Calculated properties

| Crystal | Case | Functional | Work function Φ [eV] | d_min(first layer–W_sub) [Å] | QTAIM (Bader) charge per atom of the first layer [e] | abs(μ_spin) per atom (Hirshfeld, top layer) [μ_B] | First moment of the top layer's d-projected DOS relative to E_F [eV] |
|---|---|---|---|---|---|---|---|
| pseudomorphic W on bare WC(0001), ending in W | 2 monolayers | r²SCAN+rVV10 | 4.70 | 2.73 | 0.01 | 0.00 | 0.04 |